An oxygen-site vacancy in baddeleyite-type hafnium oxide (charge -1, spin 1/2, on the O site with 4 Hf at a mean 2.20 Å, about C1 symmetry, nucleus: Hf with 6 O at 2.05 to 2.25 Å, 3.39 Å from the atom with the most spin) was studied in HSE06 (remark: hardly checked against measurements for such a metal; the orbital term is left out, and may be large; the isotropic part lacks core polarization), where its smallest-magnitude principal value of the ¹⁷⁷Hf hyperfine tensor equals 43.9 MHz, its principal component of A(¹⁷⁷Hf) with the second-largest magnitude equals 45.6 MHz and its principal component of A(¹⁷⁷Hf) with the largest absolute value equals 58.1 MHz.